Simulation summary

At the HSE06 level, C$_{10}$H$_{10}$F$_4$N$_3$NbO [Cc, #9] shows a calculated direct band gap of 3.82 eV and a calculated band gap with SOC of 3.57 eV. At the HSE06 level, wurtzite NH$_4$F shows a calculated direct band gap of 8.12 eV and a calculated band gap with SOC of 7.83 eV.